Simulation summary

Task: estimate the rev-vdW-DF2 result for the transition state for diffusion of B into the Si/Ti-terminated C54-TiSi2(131) surface (axes a < b < c, 1.4 B atoms/nm², between its most stable site up to 2.15 Å deep and that 2.15 to 4.3 Å deep) (remark: the saddle leads to a state with a displaced host atom).
Answer: B vibrational frequency (lower of two transverse modes, frozen lattice) 492 1/cm and wavenumber ν̃ of the higher of two localised B modes across the path in a static lattice 551 1/cm

Task: estimate the rev-vdW-DF2 result for W(100) with B at the transition state for inward diffusion (B areal density 1.2 × 10¹⁴ cm⁻², lowest-energy subsurface site no deeper than 2.15 Å ↔ lowest-energy site at 2.15–4.3 Å depth).
Answer: B vibrational frequency (lower of two transverse modes, frozen lattice) 772 1/cm and wavenumber ν̃ of the higher of two localised B modes across the path in a static lattice 801 1/cm